DFT results

| compound | symmetry | method | result |
|---|---|---|---|
| Sc3Ge7 | Cmmm | r2SCAN | shear modulus 45.5 GPa; Young's modulus 116 GPa; Poisson ratio 0.28; density 5.89 g/cm³; hydrostatic bulk modulus 85.4 GPa; universal anisotropy index 0.35 |
| triclinic C₆H₁₅F₄NS | P-1, no. 2 | r²SCAN + spin-orbit coupling | r2SCAN gap with the coupling 4.25 eV |
| rhombohedral sodium indium plutonium selenide (Na₃InPu₃Se₈) | R-3m, no. 166 | r²SCAN+rVV10 | spin polarisation of current 100 % |
| orthorhombic SrZnOS | P2₁2₁2₁, no. 19 | r²SCAN + spin-orbit coupling | valence spin splitting 10 meV; valence spin splitting coefficient α 0.13 eV Å; conduction spin splitting 0.00 meV |